Calculated properties

Task: estimate the r2SCAN result for La4Ga2Pb3Ge3 in C2.
Answer: formation energy -0.63 eV/atom

Q: What does vdW-DF3-opt2 give for ordered Sr1.5Ca1.5Ga2As4 in C2?
A: The formation energy is -0.88 eV/atom.

Task: estimate the rSCAN result for Ga4B2As3Sb3 in P3m1.
Answer: formation energy 0.10 eV/atom

Q: What does MACE-MPA-0 (machine-learned potential) give for LuInSi2O7 in C2?
A: The formation energy is -2.93 eV/atom.

Task: estimate the rVV10 result for CdSnAsSb in Cc.
Answer: formation energy -0.05 eV/atom

Q: What does r2SCAN give for SrLa2TiO6 in C2/m?
A: The formation energy is -3.51 eV/atom.

Task: estimate the r2SCAN+SOC result for ScSbSe in P4/nmm.
Answer: formation energy -1.25 eV/atom

Task: estimate the HSE06 result for RuSi2 in P4/mmm.
Answer: formation energy -0.54 eV/atom
Experimentally, RuSi2 (phase not stated) has a formation enthalpy of -16 kcal/mol (298 K).